LaAl2Si2 in P-3m1, neutral La vacancy defect (Vac_La), 45-atom cell, chemical potentials of the pure elements by HSE (remark: doubtful: it includes the strain energy of another functional's geometry) => defect formation enthalpy ΔHf 3.56 eV
ZrTiPd14 in P4/mmm, neutral Pd vacancy defect (Vac_Pd) (site 2 of 5), 32-atom cell, chemical potentials of the pure elements by r²SCAN => defect formation enthalpy ΔHf 1.15 eV